| Formula | Space group | System | Method | Remark | Charge transition level ε(0/-1) relative to the VBM at +2% biaxial strain in the (001) plane, most favorable defect orientation [eV] |
|---|---|---|---|---|---|
| zinc-blende GaAs | F-43m | Cu–N defect pair (Cu_Ga–N_As), lowest formation energy configuration for each q | HSE06 | the spin is unsure; a charge isn't stable at this strain | -0.054 |